cubic SiC (F-43m, cubic), H_i at the C core of the Lomer edge dislocation, Burgers vector 1/2⟨110⟩, line along ⟨110⟩, glide plane (001), core structure: 5/7 ring, one defect per 12.3 Å of line
functional: HSE06 on r²SCAN geometries
remark: the same calculation in r2SCAN missed its lab check in Si; the crystal between the cell's cores is strongly sheared
defect–dislocation binding energy for q = +1, positive for attraction: 1.26 eV
defect–dislocation binding energy for q = -1, positive for attraction: 1.08 eV

Si (Fd-3m), Sb on Si's site at the Lomer edge dislocation, Burgers vector 1/2⟨110⟩, line along ⟨110⟩, glide plane (001), core structure: 5/7 ring, one defect per 15.4 Å of line
functional: r²SCAN
remark: this method missed its lab check; the crystal between the cell's cores is strongly sheared
defect–dislocation binding energy for q = +1, positive for attraction: 0.60 eV

cubic GaAs (F-43m, cubic), V_As defect at the 90° Shockley partial with Ga core, Burgers vector 1/6⟨112⟩, line along ⟨110⟩, glide plane (111), core structure: glide set, with the double-period reconstruction, one defect per 16.0 Å of line
functional: r²SCAN
remark: this method missed its lab check in Si; includes the potential of a charged line, which depends on the cell
defect–dislocation binding energy for q = +1, positive for attraction: 1.62 eV
defect–dislocation binding energy for q = -1, positive for attraction: 1.26 eV